DFT results

rutile SnO2, substitutional Al impurity at the Sn site paired with a substitutional Sb impurity at the Sn site, charge +1, spin 1/2, about C1 symmetry, nucleus: Sn with 6 O at 2.06 to 2.09 Å, 3.67 Å from the atom with the most spin by HSE06 (remark: the isotropic part lacks core polarization) => principal ¹¹⁹Sn hyperfine value (smallest in size) 20.5 MHz, principal ¹¹⁹Sn hyperfine value (middle in size) 21.5 MHz, principal ¹¹⁹Sn hyperfine value (largest in size) 22.0 MHz